DFT-r2SCAN run on O2 Si1 (110) [C222_1, no. 20], 4.3 Å film finished: average distance from each atom to its closest neighbor = 1.622 Å, distance between the top and bottom atomic planes of the slab = 2.231 Å, minimum interatomic distance = 1.603 Å
DFT-PBEsol run on AlBN2 [R3m], (11-20) surface, 8.5 Å film finished: calculated band gap = 2.40 eV
rev-vdW-DF2 run on Ga1 In5 S2 Se4 [Cm, no. 8], nanosheet, 2 layers (remark: doubtful) finished: ionisation energy = 5.87 eV
DFT-PBEsol run on S3 Si1 Zn1 (010) [Cc, no. 9], 11.1 Å film finished: average distance from each atom to its closest neighbor = 2.117 Å, distance between the top and bottom atomic planes of the slab = 9.672 Å, minimum interatomic distance = 2.025 Å